Computed values

According to r2SCAN meta-GGA, a neutral N vacancy (next to 2 Hf and 4 Zr) in Hf2Zr2N3 [P-1] (28-atom cell) has an average outward displacement of the defect's nearest neighbors of 0.029 Å and a largest displacement of a host atom of 0.047 Å.